DFT results

According to DFT (PBEsol), Cd substituting for Ag in ScPd9Ag2 in P4/mmm (1 in 8) has a density of states within about 0.4 eV of the Fermi energy of 0.843 states/eV per atom. At the DFT-LDA level, the (010) surface of ScIn2N3 in Immm (7.0 Å film) shows an electron affinity of 3.91 eV. According to r²SCAN-L, a neutral platinum monovacancy (14-fold site) in Pt$_{3}$NiAl$_{4}$ intermetallic in P4/mmm (32-atom simulation cell, with respect to the elemental phases) (remark: doubtful: it includes the strain energy of another functional's geometry) has a defect formation enthalpy ΔH$_{f}$ of 0.96 eV. According to MACE-MPA-0 (machine-learned potential), a (110)-oriented surface of Ni$_{2}$GaSi (nickel gallium silicide) in P4/mmm (thickness t = 7.9 Å) has a surface energy per unit area of 0.93 J/m2. At the DFT (PBEsol) level, a (100)-oriented film of Mg$_{2}$Ag$_{2}$In intermetallic (≈8-Å-thick layer with the outermost Ag substituted by Au, indices in the ordered crystal's lattice basis) shows a calculated band gap E$_{g}$ of 0.00 eV. At the r²SCAN+SOC level, ScZr$_{2}$Al$_{3}$ intermetallic in Imma (remark: doubtful: it includes the strain energy of another functional's geometry) shows an E$_{f}$ of -0.48 eV per atom. According to MS0, Ga substituting for Au in Mg2YAu2 in I4/mmm (1 in 10) (remark: doubtful: it includes the strain energy of another functional's geometry) has a substitution energy E$_{sub}$ of 0.79 eV. According to DFT (PBEsol), a neutral Mg vacancy (site 1 of 4) in Mg7CuO8 in P4/mmm (32-atom cell) (remark: doubtful: a missing or small moment may come from starting with too little spin, or none) has a density of states within about 0.4 eV of the Fermi energy of 0.066 states/eV per atom. According to r²SCAN+SOC, Cu substituting for Ag (next to 2 Ag and 10 Au) in Au13Ag3 in Amm2 (1 in 6) (remark: doubtful: it includes the strain energy of another functional's geometry) has a substitution energy E$_{sub}$ of 0.22 eV. At the r²SCAN+D3(BJ) level, an atomically thin sheet of CrTe$_{2}$I in C2/m (number of layers: 1) shows a VBM depth below vacuum of 5.46 eV. According to r²SCAN+SOC, a copper dopant on a magnesium site (11-fold site) in beta′-Mg$_{9}$Si$_{5}$ (1 in every 18 substituted) has a density of states within about 0.4 eV of the Fermi energy of 0.186 states/eV per atom. According to r2SCAN meta-GGA, Ga substituting for Ge in Cr3GeC in Cmcm (1 in 6) (remark: doubtful: the cell isn't fully relaxed) has a density of states within about 0.4 eV of the Fermi energy of 0.581 states/eV per atom, a spin polarization near the Fermi level of 7.13 %, a net spin magnetisation per cell of 17.68 μB and a maximum local spin moment of 2.103 μB. At the r²SCAN+rVV10 level, a neutral Mo vacancy in WTiMo2S8 in Imm2 (24-atom cell, from the pure elements) (remark: doubtful: it includes the strain energy of another functional's geometry) shows a defect formation enthalpy ΔH$_{f}$ of 6.46 eV. At the rev-vdW-DF2 level, ZrNbSn2Te7Se in Pm shows an E$_{f}$ of -0.40 eV per atom. At the HSE06+D3(BJ) level, Nb$_{9}$Bi$_{2}$S$_{16}$ (niobium bismuth sulfide) in Cm (dopant pair: middle) (remark: doubtful: it includes the strain energy of another functional's geometry) shows a pair interaction energy (negative = attractive) of 0.467 eV. According to HSE06 hybrid DFT, a (10$\bar{1}$0)-oriented film of Mg$_{3}$Y$_{3}$Zn$_{2}$Al intermetallic (≈13-Å-thick layer with the outermost Y substituted by La, indices in the ordered crystal's lattice basis) has a density of states within about 0.2 eV of the Fermi energy of 0.439 states/eV per atom. According to DFT-LDA, InAlSb$_{2}$ (indium aluminum antimonide) in P3m1 has an atomic volume of 30.9 Å^3/atom. At the r2SCAN meta-GGA level, a neutral Hf vacancy in HfTa2NbC4 in Pmm2 (32-atom cell) shows a density of states within about 0.4 eV of the Fermi energy of 0.264 states/eV per atom. At the r2SCAN meta-GGA level, a (001)-oriented surface of MgRh$_{4}$Se$_{8}$ (magnesium rhodium selenide) in F$\bar{4}$3m (thickness t = 15.6 Å) shows a surface energy per unit area of 0.39 J/m2. At the DFT (PBEsol) level, a (001)-oriented film of Ni$_{2}$PtF$_{8}$ (nickel platinum fluoride) (≈8-Å-thick layer with the outermost F substituted by Cl, indices in the ordered crystal's lattice basis) shows a VBM depth below vacuum of 6.54 eV. According to HSE06 hybrid DFT, neutral interstitial hydrogen in BaRh$_{2}$B$_{2}$ (barium rhodium boride) in I4/mmm (simulation box of 25 atoms) has a density of states within about 0.4 eV of the Fermi energy of 0.225 states/eV per atom. At the DFT-LDA level, a germanium dopant on a carbon site in V$_{2}$AlC MAX phase in P6$_{3}$/mmc (1 in every 8 substituted) shows a density of states within about 0.4 eV of the Fermi energy of 0.622 states/eV per atom. At the HSE06 hybrid DFT level, a (100)-oriented surface of Cs$_{2}$PbF$_{2}$Cl$_{2}$ in I4/mmm (thickness t = 9.7 Å) shows a surface energy per unit area of 0.15 J/m2. At the r2SCAN meta-GGA level, a neutral carbon monovacancy (site 2 of 5) in TaMo$_{2}$Si$_{2}$C$_{5}$ in P3m1 (simulation box of 40 atoms) shows a density of states within about 0.4 eV of the Fermi energy of 0.459 states/eV per atom.